DFT results

| Crystal | Symmetry | Case | Theory | Remark | Result |
|---|---|---|---|---|---|
| ordered Hf0.5Ti0.5W7 | #65 | neutral W monovacancy (site 5 of 6), 32 atoms per supercell, pure elements as reference | DFT-HSE06 | doubtful: it includes the strain energy of another functional's geometry | formation energy E_f 5.30 eV |
| YHfB4 | P-3m1 | Zr substituting for Hf, 1 in 9 | DFT-PBEsol | - | energy of substitution 0.05 eV |
| Au3Ag9Sn4 | #156 | - | optB88-vdW | - | electronic density of states near the Fermi level (within about 0.4 eV) 0.343 states/eV per atom |
| Ni3AgCu2Al8 | Pm | - | DFT-PBEsol | - | theoretical density 5.461 g/cm^3; mean nearest-neighbor separation 2.512 Å; c-axis lattice parameter 14.34 Å; conventional unit cell angle β 96.64 °; Ag–neighbour distance averaged over the 12 closest atoms 2.716 Å; Ni–neighbour distance averaged over the 12 closest atoms 2.645 Å |
| ordered Sc1.5Al1.5NO3 | #12 | - | RS-DDH | - | calculated widest band gap in the vicinity of the Fermi level 4.949 eV; calculated energy gap between occupied and unoccupied states 4.949 eV |
| Ag7Cu2 | #148 | neutral native Cu interstitial, supercell of 36 atoms | DFT-r2SCAN | doubtful | electronic density of states near the Fermi level (within about 0.4 eV) 0.237 states/eV per atom |
| CaMoO4 | I41/amd | (110) surface, 10.4 Å film | DFT-r2SCAN | - | surface energy per unit area 0.58 J/m2 |
| ScZrSe3 | P-6c2 | - | DFT-PBEsol | - | electronic density of states near the Fermi level (within about 0.4 eV) 0.306 states/eV per atom; G_H 35.68 GPa; VRH Young's modulus 85.26 GPa; stiffness matrix element C11 77.33 GPa; stiffness matrix element C12 25.51 GPa; stiffness matrix element C13 21.96 GPa |
| V6Mo(100) surface | #12 | 17.8 Å thick film | DFT-PBEsol | - | vacuum work function 4.05 eV |
| Rb2NaScBr6 | #87 | Te dopant on a Br site (2-fold site), on 1 of 30 sublattice sites | r²SCAN+rVV10 | - | total spin moment m_s of the cell 1 μ_B; maximum atom-resolved spin moment 0.522 μ_B |
| Sr6RhGa2 | #157 | neutral Sr monovacancy (12-fold site), supercell of 27 atoms | DFT-PBEsol | - | electronic density of states near the Fermi level (within about 0.4 eV) 0.729 states/eV per atom |
| Ni6AgIn4Bi | #44 | Au dopant on a Ni site (site 1 of 2), on 1 of 18 sublattice sites | DFT-r2SCAN | - | a-axis lattice constant 5.279 Å; b-axis length 8.842 Å; c-axis lattice parameter 8.970 Å; mean dopant–neighbour distance over the 10 closest atoms 2.734 Å; atomic volume change ΔΩ/Ω_0 1.858 % |